DFT results

a-InGaZnO₄ at a low density of 5.24 g/cm³, In atom (with a share of the trapped electrons; neighbours O at 2.10, 2.13 and 2.25 Å; nearest metal In at 3.03 Å; 3.24 Å from the defect) at an O vacancy holding one H (charge -1; as H on metal; the missing O was bonded to 2 Ga and 2 Zn; nearest metals Ga at 1.8 Å, Zn at 2.5 Å, Ga at 2.9 Å, In at 3.3 Å and Zn at 3.5 Å) by r²SCAN ΔSCF (remark: not checked against measurements; a learned potential made the glass; it may ionize in a larger cell; metals trap two of the electrons, and in HSE06 such forms are almost never as stable as charge +1; includes a lasting rearrangement of the glass; without the cell's charged background, about 0.2 eV higher per unit of positive charge) -> In 3d XPS binding energy shift vs. the mean over In atoms in the defect-free film -1.05 eV